DFT results

Compound & Case & Functional & Remark & Result \\
\hline
otherwise H-covered Si(110) & reaction GeCl4(g) → GeCl3* + Cl* (dissociative adsorption) at two bonded surface atoms (bare Si and bare Si), 1.25 nm² cell & transition-state theory on HSE06-D3(BJ)//r2SCAN+rVV10 & r2SCAN+rVV10 missed its lab check on barriers & log10 of the reaction rate per free site in s⁻¹ from the gas at 1 Torr and 400 °C 4.0; log10 of the reaction rate per free site in s⁻¹ from the gas at 1 Torr and 600 °C 3.5; log10 of the reaction rate per free site in s⁻¹ from the gas at 1 Torr and 800 °C 3.2; log10 of the reaction rate per free site in s⁻¹ from the gas at 1 Torr and 1000 °C 3.1; common logarithm of the rate constant in s⁻¹ for the adsorbed reactant to cross the barrier at 400 °C 11.2; common logarithm of the rate constant in s⁻¹ for the adsorbed reactant to cross the barrier at 600 °C 11.4 \\
clean Ge(001)-2×1 & reaction SiH3Cl(g) → SiH2Cl* + H* (dissociative adsorption) at neighbouring atoms of two dimers in one row (bare Ge and bare Ge), 2.56 nm² cell & transition-state theory on rev-vdW-DF2//r2SCAN+rVV10 & r2SCAN+rVV10 missed its lab check on barriers & log10 of the reaction rate per free site in s⁻¹ from the gas at 1 Torr and 300 °C -0.3; log10 of the reaction rate per free site in s⁻¹ from the gas at 1 Torr and 400 °C 0.0; log10 of the reaction rate per free site in s⁻¹ from the gas at 1 Torr and 500 °C 0.2; common logarithm of the rate constant in s⁻¹ for the adsorbed reactant to cross the barrier at 300 °C 7.5; common logarithm of the rate constant in s⁻¹ for the adsorbed reactant to cross the barrier at 400 °C 8.1; common logarithm of the rate constant in s⁻¹ for the adsorbed reactant to cross the barrier at 500 °C 8.6 \\
OH-terminated α-cristobalite SiO2(101), 4.9 single SiOH/nm² & reaction O-H* + SiH2I2 → O-SiH2I* + HI (first ligand exchange), 1.63 nm² cell & transition-state theory on r2SCAN+rVV10 & this method missed its lab check on barriers & log10 of the reaction rate per free site in s⁻¹ from the gas at 1 Torr and 100 °C -3.5; log10 of the reaction rate per free site in s⁻¹ from the gas at 1 Torr and 200 °C -2.8; log10 of the reaction rate per free site in s⁻¹ from the gas at 1 Torr and 300 °C -2.4; log10 of the reaction rate per free site in s⁻¹ from the gas at 1 Torr and 400 °C -2.0; common logarithm of the rate constant in s⁻¹ for the adsorbed reactant to cross the barrier at 100 °C 2.8; common logarithm of the rate constant in s⁻¹ for the adsorbed reactant to cross the barrier at 200 °C 4.7 \\
clean Ge(001)-2×1, with its top layer of Si & reaction GeH4(g) → GeH3* + H* (dissociative adsorption) at the two atoms of one dimer (bare Si and bare Si), 2.56 nm² cell & transition-state theory on RPBE//r2SCAN+rVV10 & r2SCAN+rVV10 missed its lab check on barriers & log10 of the reaction rate per free site in s⁻¹ from the gas at 1 Torr and 300 °C -0.4; log10 of the reaction rate per free site in s⁻¹ from the gas at 1 Torr and 400 °C 0.1; log10 of the reaction rate per free site in s⁻¹ from the gas at 1 Torr and 500 °C 0.5 \\
β-phase Si3N4(0001) with surface group densities of 6.0 nm⁻² (NH2) and 6.0 nm⁻² (NH) & reaction Mo(CO)6 → Mo(CO)5* + CO (neutral ligand's displacement), 1.50 nm² cell & transition-state theory on HSE06-D3(BJ)//r2SCAN+rVV10 & not checked against measurements & log10 of the reaction rate per free site in s⁻¹ from the gas at 1 Torr and 100 °C -11.7; log10 of the reaction rate per free site in s⁻¹ from the gas at 1 Torr and 200 °C -9.0; log10 of the reaction rate per free site in s⁻¹ from the gas at 1 Torr and 300 °C -7.2; log10 of the reaction rate per free site in s⁻¹ from the gas at 1 Torr and 400 °C -5.9; common logarithm of the rate constant in s⁻¹ for the adsorbed reactant to cross the barrier at 100 °C -5.8; common logarithm of the rate constant in s⁻¹ for the adsorbed reactant to cross the barrier at 200 °C -1.9 \\